Calculated properties

With LDA, we obtain for CaCo2O6 (#162) (lattice fixed to that of CaIr2O6) a theoretical VBM–CBM gap of 0.00 eV.
Calculations on Al5PAsSb3 (#160) with r2SCAN yield a theoretical VBM–CBM gap of 0.79 eV.
Calculations on MgHgS2 (#156) (+0.75% strain applied along the [1-100] axis) with TASK yield a theoretical VBM–CBM gap of 1.67 eV.
Calculations on Ba3CaSe4 (#65) with GW (G0W0@HSE06) yield a theoretical VBM–CBM gap of 3.34 eV.
Calculations on LiYSe2 (#123) (lattice fixed to that of LiYS2) with HSE06 yield a theoretical VBM–CBM gap of 0.69 eV.
Calculations on Al3GaSiO8 (#8) with HSE06 yield a theoretical VBM–CBM gap of 6.05 eV.
Calculations on YAl2GaN4 (#25) with HSE06 yield a theoretical VBM–CBM gap of 3.03 eV.
With HISS, we obtain for La3MnSb (P4mm) a theoretical VBM–CBM gap of 0.00 eV.
Calculations on ScInCaSe3 (#63) with HSE06 yield a theoretical VBM–CBM gap of 1.76 eV.
Calculations on Sc2Rh2Zn (#71) with MS-PBEl yield a theoretical VBM–CBM gap of 0.00 eV.
With r2SCAN, we obtain for CaMg2NSb (#123) a theoretical VBM–CBM gap of 0.46 eV.
Calculations on Pb2Mn2S3Te (Pm) with optPBE-vdW yield a theoretical VBM–CBM gap of 0.78 eV.
Calculations on TaW2Ga (#123) with LDA yield a theoretical VBM–CBM gap of 0.00 eV.
Calculations on Ca2OTe (I-42d) with LDA yield a theoretical VBM–CBM gap of 2.48 eV.
Calculations on InSb2S (P-1) with PBEsol yield a theoretical VBM–CBM gap of 0.00 eV.
Calculations on AlInGa2N2As2 (#6) ((001)-plane biaxial strain: +1.5%) with r2SCAN yield a theoretical VBM–CBM gap of 0.24 eV.